| Formula | Symmetry | System | Theory | Remark | Result |
|---|---|---|---|---|---|
| 2H-molybdenum(IV) sulfide | P6₃/mmc, no. 194 | bromine substituting for sulfur (Br_S), in the growth environment that most promotes this defect | r2SCAN+rVV10 with HSE06 band edges | - | formation energy with Fermi level at valence band top (charge +1) 0.60 eV; formation energy with Fermi level at valence band top (charge 0) 1.59 eV; formation energy with Fermi level at valence band top (charge -1) 2.98 eV |
| InSb2S4Cl | C2/m | Sn on In's site | DFT-HSE06 | - | transition level above valence band (+1/-1) 1.55 eV; transition level below conduction band (+1/-1) 0.65 eV |
| delta-GeS2 | I41/acd | (110) surface, ending in half a plane of S over GeS, from the bulk band edges | DFT-HSE06 | - | electron affinity 3.9 eV |
| LaSrSbTe | R3m, no. 160 | zirconium substituting for lanthanum (Zr_La), in the growth environment that most promotes this defect | r2SCAN+rVV10 with HSE06 band edges | - | formation energy with Fermi level in mid gap 0.63 eV |
| IrZnLa₂O₆(11-3) | P2₁/c, no. 14 | terminated by O over 3 O, from the bulk band edges | DFT-HSE06 | - | ionization energy 5.5 eV |
| Ag₂Mo₂O₇ (silver dimolybdate) | P-1, no. 2 | strontium substituting for silver (Sr_Ag), 2i, frac. coords. 0.23 0.73 0.54, atomic μ fixed by the host's decomposition phases | r2SCAN with HSE06 band edges | further charges may be stable | formation energy with Fermi level at valence band top (charge +1) -0.65 eV; formation energy with Fermi level at valence band top (charge 0) 1.87 eV |
| VO(PO4) | P4/n | neutral O vacancy, site 2c at 0.25 0.25 0.67, O-rich | r2SCAN+rVV10 | - | unrelaxed formation energy 3.64 eV; change of net moment 2 μB |
| Sc₃YO₆ | P2₁/m, no. 11 | scandium self-interstitial (Scᵢ) | r2SCAN with HSE06 band edges | further charges may be stable | unpaired electrons (charge +3) 0.00; unpaired electrons (charge +2) 1 |
| Pb₃Ca(110) | Pm-3m, no. 221 | terminated by half a plane of Pb over CaPb | DFT-r2SCAN | - | surface energy 0.5 J/m2 |
| IrF4 | Fdd2 | (001) surface, ending in IrF2 over 2 F, from the bulk band edges | DFT-r2SCAN | - | ionization energy 6.9 eV |
| MoSb₂S(401) | C2/m, no. 12 | terminated by SbS over Mo | DFT-r2SCAN | - | tensile surface stress averaged over directions 0.7 N/m |
| SrCa8As6 | R-3 | interstitial As | r2SCAN+rVV10 with HSE06 band edges | - | zero phonon line (electron capture at charge 0) 1.29 eV; relaxation energy (electron capture at charge 0) 0.29 eV; mean phonon energy (electron capture at charge 0) 23 meV; lower bound on the Huang Rhys factor (electron capture at charge 0) 12.9; classical barrier to nonradiative capture (electron capture at charge 0) 0.85 eV; emission peak if radiative (electron capture at charge 0) 1.00 eV |
| Si | - | H migration by the interstitial mechanism, diamond-cubic, charge +1 | CCSD(T) embedded in RPA+ | - | migration barrier (in all three dimensions) 0.46 eV |
| Ag2In2Se3S | C2 | N on S's site | DFT-HSE06 | - | transition level above valence band (0/-1) 0.52 eV; transition level below conduction band (0/-1) 0.65 eV |
| La2ZnAl | P4/mmm | (001) surface, ending in half a plane of Zn over La | DFT-r2SCAN | - | outer atoms move out from slab middle (Zn) -0.17 Å |
| palmierite-type Ba3Nb2O8 | R-3m | - | DFT-r2SCAN | - | energy above hull 24 meV/atom; cohesive energy 6.37 eV/atom; density 5.32 g/cm³ |